Calculated properties

formula; symmetry; case; theory; remark; result
MgCd2Zn2O5; R3m, No. 160; (10-10) in-plane biaxial strain of -2%; r2SCAN meta-GGA; -; volume 13.2 Å3/atom
RbZn4P2Bi; R-3m, No. 166; -; PET-MAD-S 1.6 (machine-learned potential); without LO-TO splitting; maximum zone-center phonon frequency (no LO-TO splitting) 318 cm^-1